At the r2SCAN+rVV10 level, Ta(NMe2)5 adsorbed on Si(100)-(2×1), with one F on each dimer atom (associative (non-dissociative) adsorption at 0.85 nm⁻²) (remark: at best metastable, as a reacted form is lower in r2SCAN+rVV10) shows a shortest bond from adsorbate Ta to surface F of 2.26 Å, a shortest bond from adsorbate N to surface Si of 1.88 Å, a largest change in Ta-N bond length on adsorption of 0.353 Å, a largest change in C-N bond length on adsorption of 0.045 Å and a largest change in C-H bond length on adsorption of -0.016 Å.